Bi₂CaPd₄ (P4₂/mnm) was studied in PBEsol, where its volume equals 20 Å³/atom. Within r2SCAN+D3(BJ)-ATM, Cd₂Mg₂S₅Zn (Imm2) is found to have a volume of 23 Å³/atom.